Calculated properties

Formula & Space group & Case & Functional & Remark & Result \\
\hline
non-crystalline InGaZnO₄ carrying 6.9 OH per nm² of surface & - & Hf atom (in Cl3Hf; bonded to 3 Cl, and to 2 O of the surface) of the adsorbed product of the step O-H* + HfCl4 → O-HfCl3* + HCl, θ = 0.86 nm⁻² & r2SCAN+rVV10 & one small patch, and a learned potential made the glass; the surface is metastable, as it has a lower form; the product may have lower forms & Hf-Cl bond length (min) 2.37 Å; largest bonded Hf–Cl distance 2.54 Å; shortest Hf–O bond length to the surface 1.86 Å; longest Hf–O(surf) bond length 2.13 Å; z coordinate relative to the highest non-hydrogen atom of the slab without adsorbate 0.7 Å \\
polar orthorhombic (Pca21) ZrO₂ with Yb on 18.8% of the cation sites and compensating vacancies on 4.69% of the O sites & - & fully relaxed, one Zr₂₆Yb₆O₆₁ special quasirandom structure (SQS), single-domain, x_1 along the long axis and x_3 along P, with P referenced to fluorite & HSE06 hybrid DFT & not checked against measurements; the polar phase is strongly distorted & C11 303 GPa; C22 394 GPa; C33 372 GPa; C23 127 GPa; C13 78 GPa; C12 119 GPa \\
H-covered GaP(001)-2×2 & - & reaction H(g) + H* → H2(g) (abstraction by a radical) at a surface P atom, one H on each dimer, 1.18 nm² cell & HSE06-D3(BJ)//r2SCAN+rVV10 & not checked against measurements & reaction energy with both reactants and products at infinite separation -1.06 eV \\
the gas-phase reaction SiH3I → SiH2I + H & - & - & a collision-limit estimate on ωB97M-V//PBE0-D3(BJ) with Lindemann falloff & not checked against measurements & log10(k_max / s⁻¹) at 300 °C in 100 Pa N₂, with k_max an upper bound on the rate constant -20.1 \\
GaAs & F4̄3m & Zn solute atom at an Ga lattice site, coherent TB on (111),, rotation twin, q = -1, ΔE = E(defect at twin) − E(defect in bulk on the polar fault's lower-energy side) & PBEsol on rescaled r2SCAN geometries (VASP) & not checked against measurements; uncertain by about 0.005 eV from the potential step across the fault & E_site (hexagonal stacking, 1.2 Å from the fault midplane toward the anion face) 0.008 eV; site energy ΔE in a cubic stacking environment, 2.0 Å from the centre of the planar defect towards the cation-terminated face 0.014 eV; site energy at 4.5 Å from the fault center toward the anion face (cubic stacking) 0.000 eV \\
silicon (100)-(2×1) with a single hydrogen on each dimer atom & - & etch step (*O)2(*SiH)SiF + HF(g) → (*O)2SiF2 + *SiH2 (HF breaking the Si-Si dimer bond; O inserted in two of its back bonds), 1.18 nm² surface cell & r2SCAN+rVV10 & - & bond distance of the new Si–F bond in the final state 1.57 Å; bond distance of the new Si–H bond in the final state 1.49 Å \\
O_i defect in amorphous In-Ga-Zn oxide, cation ratio In:Ga:Zn = 5:1:3 & - & at a site where it rests at charge 0 as a peroxide ion, with O bonded to Ga at 2.03 Å, Zn at 2.14 Å, In at 2.37 Å, and O bonded to Zn at 2.13 Å, Zn at 2.21 Å, In at 2.31 Å & HSE06 hybrid DFT & a learned potential made the glass; not checked against measurements, and a related check on crystals missed; a single hole may be bound too weakly; one site in one model & Ec − ε(0/−) 0.34 eV; Ec − ε(−/2−) 0.93 eV; ε(0/−) − Ev 1.80 eV; ε(−/2−) − Ev 1.21 eV \\
amorphous phase of In-Ga-Zn-O with 2:1:3 cation stoichiometry & - & O atom (of a hydroxyl; neighbours In at 2.17 Å (which has 6 O), In at 2.28 Å (6 O), In at 2.46 Å (4 O); H at 1.051 Å; 1.05 Å from the defect) at interstitial H (charge -1; as a hydroxyl; nearest metals Zn at 2.4 Å, Zn at 2.5 Å, In at 2.6 Å, In at 2.6 Å and In at 2.7 Å) & r2SCAN meta-GGA & not checked against measurements; a learned potential made the glass; metals trap two of the electrons, and in HSE06 such forms are almost never as stable as charge +1; includes a lasting rearrangement of the glass; without the cell's charged background, about 0.2 eV higher per unit of positive charge; with the core hole its sign may differ & initial-state O 1s core-level binding energy shift relative to the O average in the defect-free film 0.24 eV; O 1s binding energy shift in the initial-state approximation, relative to the same atom without the defect -0.24 eV \\
AlN(0001) with 3/4 ML NH₂ and 1/4 ML NH₃ on the top-layer Al atoms & - & tetrakis(dimethylamido)molybdenum adsorbed, 1.00 nm² supercell & optB88-vdW//r2SCAN+rVV10 & not checked against measurements; the polar slab has an unscreened field & molecular adsorption energy (negative if bound) -0.85 eV \\
polar orthorhombic (Pca21) ZrO₂ with Sc on 6.25% of the cation sites and compensating vacancies on 1.56% of the O sites & - & (111) layer strained biaxially by 0%, random alloy modelled by a single Zr₃₀Sc₂O₆₃ SQS, no domain walls, long axis as 1 and polarization direction as 3, fluorite taken as the nonpolar reference & r2SCAN+rVV10 & not checked against measurements & C11 365 GPa; C22 380 GPa; C33 380 GPa; C23 128 GPa; C13 111 GPa; C12 146 GPa \\
acetylacetone (enol) adsorbed on TiN(111), with a full layer of O in the places of the next N & - & undissociated, 1.08 molecules/nm² & RPA@PBEsol//r2SCAN+rVV10 & not checked against measurements; an idealized termination; at best metastable, as a reacted form is lower in r2SCAN+rVV10; a bond of the surface opens & E_ads (negative for stable adsorption) -0.80 eV \\
NbAl₃ & I4/mmm & one H atom captured by the Nb monovacancy, H adjacent to 4 Al & PBEsol on rescaled r2SCAN geometries & not checked against measurements & binding energy of interstitial hydrogen to the vacancy excluding ZPE (positive for attraction) 0.18 eV; H–vacancy binding energy (relative to interstitial H, positive for attraction, with r2SCAN ZPE correction) 0.23 eV \\
Y in place of Zr paired with a vacancy of O at the 180° domain wall on (100) in polar orthorhombic (Pca21) ZrO2 & - & with the tetragonal pattern reversed and the polar layers in register, charge +1, defect at (0, 0, 0) and (-0.25, -0.25, 0.25) of the non-polar parent's cell, 3-fold O site, one defect per 51 Å² of wall & LDA on r2SCAN+rVV10 geometries & not checked against measurements; uncorrected for its images' field, which can attract the wall & magnitude of the energy change of the defect from one domain to the other 0.007 eV \\
amorphous In-Ga-Zn oxide (In:Ga:Zn = 3:1:1) & - & O atom (neighbours Ga at 1.80 Å (which has 4 O), Zn at 1.94 Å (4 O), In at 2.12 Å (5 O); 2.45 Å from the defect) at interstitial H (charge -1; as H on metal; nearest metals Ga at 1.6 Å, Ga at 2.1 Å, Ga at 3.1 Å, In at 3.2 Å and In at 3.2 Å) & r2SCAN meta-GGA & such values missed their lab check; a learned potential made the glass; usually not the lowest form at this charge & ¹⁷O quadrupole coupling C_Q (eQV_zz/h) 4.07 MHz; η (EFG) 0.60 \\
interstitial B at the coincidence interface of RuAl(110) with Si-terminated 3C-SiC(111) & - & one solute atom per 1.64 nm², matched at 13:20 surface cells, rotated by 16.1°, SiC strained by 0.8% and -1.3% & r2SCAN meta-GGA & this method missed its lab check; an idealized interface, with no sites tried inside the SiC; the host has moments that may be an artifact; a lower, rearranged form isn't counted & Δ(2γ_int) per solute atom in the Rice-Wang model, solute on the RuAl fracture surface (negative = embrittling) 0.28 eV; ΔW_sep/A, solute on the RuAl fracture surface 0.03 J m-2 \\
w-GaN:La with La at 8.33% of cation sites & - & film orientation (0001), +1% biaxial strain, Ga₄₄La₄N₄₈ simulation cell, one quasi-random structure & DFT (PBEsol) & not checked against measurements & basal-plane static dielectric constant at fixed strain 12.09; εzz (static, z ∥ c) at constant strain 13.40 \\
180° domain wall of (010) orientation in ZrO₂ in its polar orthorhombic Pca2_1 structure & - & reversed tetragonal pattern, in-register polar layers, locally Pbca, under -3% biaxial strain across the polar axis & r2SCAN+rVV10 & not checked against measurements & domain wall energy per unit area -80.9 mJ/m²; barrier for the whole wall to move one step with oxygen crossing the cation plane 138.1 mJ/m²; polarization change across the domain wall, with oxygen crossing the cation plane 126.8 μC/cm²; dilation across the domain wall -4 pm \\
2H-WS2 (P63/mmc) with As on 1% of the S sites (3.7×10²⁰ cm⁻³) & - & bulk layered crystal, periodic array of neutral dopants, at the undoped r2SCAN+rVV10 lattice, no spin-orbit coupling & TASK on r2SCAN+rVV10 geometries & not checked against measurements & number of valence-band holes per acceptor 1 \\
SiHCH₃(ads) → SiCH₃(ads) + H(ads) on Si-terminated PtSi(011) (axes b < a < c) & - & - & optB88-vdW//rev-vdW-DF2 & the same calculation in rev-vdW-DF2 missed its lab check & energy barrier for the surface reaction from the adsorbed initial state 0.44 eV \\
Si nitride Si-N bond cleavage by HF + H₃O⁺ (Si(NHSiH₃)₂(OH)-NHSiH₃ cluster, water as solvent) & - & 3 additional explicit water molecules, 1 M preassociated etchant, associative pathway & ωB97M-V/C-PCM//B3LYP-D4 & this method missed its lab check & ΔGPC relative to isolated reactants (T = 25 °C) -68.9 kJ mol⁻¹ \\
(0001) face of bare cobalt & - & ordered monolayer of the phosphonic acid C11H25O3P (R-PO(OH)2 → RPO3H* + ½ H2, R = undecyl), coverage 3.17 molecules nm⁻², 1 per surface cell & BEEF-vdW on rev-vdW-DF2 geometries & not checked against measurements; uncertain by about 0.2 μB & m_spin(coated FM slab) − m_spin(uncoated FM slab) 0.1 μB per molecule \\
bare Cu(111) & - & reaction HfCp(NMe2)3 → Hf(C5H5)(NMe2)2* + NMe2* (HfCp(NMe2)3 = (cyclopentadienyl)tris(dimethylamido)hafnium) at a full inhibitor layer of butylamine (bound by BuNH2 → C4H10N* + ½ H2; 6.1 per nm²), less one molecule per cell,, 1.48 nm² cell, gas at 10 Pa & transition-state theory on rev-vdW-DF2//r2SCAN+rVV10 & not checked against measurements; a surface atom is drawn up, over an unknown barrier; from a constrained structure, not a true saddle; its electronic state is in doubt; with estimated vibrations & log10(k/s⁻¹) from the adsorbed state at 250 °C -33.0 \\
the gas-phase reaction MgEt2 + NH3 → MgEt(NH2) + C2H6 & - & - & CCSD(T)//PBE0-D3(BJ) & not checked against measurements; the barrier from the reactants' complex may be much higher & one-step activation enthalpy at 298 K relative to the separated reactants 5.6 kJ mol⁻¹ \\
gaseous GaMe(NH2) & - & name: amido(methyl)gallium & ωB97M-V//ωB97X-D3(BJ) & not checked against measurements & vertical ionization energy 7.46 eV; first adiabatic ionization energy 6.23 eV; electron affinity at the fixed neutral geometry 0.72 eV; adiabatic electron affinity 1.17 eV; vertical detachment energy of the anion 1.46 eV \\
WC & P-6m2 & Si migration by the vacancy mechanism, on C's site, paired with a vacancy of C & PBEsol on r2SCAN geometries & not checked against measurements; activation energies built on it missed their lab check & migration barrier within the (001) plane 3.31 eV; upper bound on the migration barrier for three-dimensional diffusion 6.61 eV; maximum saddle-point energy of the dopant-moving jumps, with the lowest dopant–vacancy pair as zero 2.26 eV \\
bare Ru(0001) & - & C atom (bonded to 3 H and C; one of 2 alike) of intact adsorbed acetone, coverage 0.99 per nm² & RPBE ΔSCF on r2SCAN+rVV10 geometries & not checked against measurements & core-level C 1s binding-energy shift (relative to C bonded to 3 H and C in gaseous acetone, after adding the adsorbate-free surface's work function) -1.78 eV \\
O atom loss from gaseous SiOF₂ to form SiF₂ & - & - & B2GP-PLYP-D3(BJ)//ωB97X-D3(BJ) & not checked against measurements & D_0 5.23 eV \\
the reaction SiFN(CH3)2* → SiN(CH3)2* + F* on Si-terminated Mo3Si(110) & - & - & r2SCAN+rVV10//rev-vdW-DF2 & the same calculation in rev-vdW-DF2 missed its lab check & energy barrier for the surface reaction from the adsorbed initial state 0.79 eV \\
gas-phase dissociative ionization e⁻ + GeMeF → GeF + CH3⁺ + 2 e⁻ & - & - & CCSD(T)//ωB97X-D3(BJ) & not checked against measurements & thermochemical threshold at 0 K 12.60 eV \\
hexagonal GeO₂ & - & N-on-O substitution, charge +1, spin 1, about C1 symmetry, nucleus: Ge with 3 O at 1.71 to 1.72 Å and 1 N at 1.95 Å, 1.95 Å from the atom with the most spin & DD-PBE0 on HSE06 geometries & a lower, rearranged state exists & ⁷³Ge NQCC (eQV_zz/h) -65.4 MHz; net unpaired spin inside the atomic Voronoi polyhedron -0.006 electrons \\
otherwise clean InP(001)-2×4 with mixed dimers & - & reaction AsH3(g) + CH3* → AsH2* + CH4(g) (exchange with a surface group; the molecule's H atom bonds to the surface group's C atom, and the rest of the molecule stays on the surface) at a surface In atom, a neighbouring P bears H, 2.77 nm² cell & transition-state theory on r2SCAN+rVV10 & not checked against measurements & log10(rate/s⁻¹) per free site from the gas at 1 Torr, 400 °C -5.4; log10(rate/s⁻¹) per free site from the gas at 1 Torr, 550 °C -4.1; log10(rate/s⁻¹) per free site from the gas at 1 Torr, 700 °C -3.1; lg(k/s⁻¹), adsorbed state → TS, at 400 °C 2.5; lg(k/s⁻¹), adsorbed state → TS, at 550 °C 4.1 \\
w-AlN:Y with Y at 33.3% of cation sites & - & film orientation (0001), -2% biaxial strain, Al₃₂Y₁₆N₄₈ simulation cell, one quasi-random structure & r2SCAN+rVV10 & not checked against measurements & c-axis longitudinal speed of sound under open-circuit conditions 8.22 km s⁻¹ \\